DFT results

fluorite TiO2 (Fm-3m); DFT (r2SCAN); energy relative to the anatase structure: 276.2 meV/atom